Calculated properties

MACE-MPA-0 (machine-learned potential) gives LaRhAsO (P4/nmm, #129) an E_form of -2.03 eV/atom.